First-principles data

| Formula | Case | Functional | Remark | Arrhenius activation energy of the gaseous product's desorption step, 250 °C [eV] | log10(k_des/s⁻¹) of the gaseous product at 250 °C |
|---|---|---|---|---|---|
| amorphous SiO2 with 4.1×10¹⁴ OH/cm² | reaction O-H* + Ru(acac)2(CO)2 → O-Ru(acac)(CO)2* + Hacac (Ru(acac)2(CO)2 = bis(acetylacetonato)dicarbonylruthenium), 1.45 nm² supercell, gas pressure 10 Pa | transition-state theory on rev-vdW-DF2//r²SCAN+rVV10 | not checked against measurements; one patch of a glass that a learned potential made; the slab has a lower form | 1.66 | 2.9 |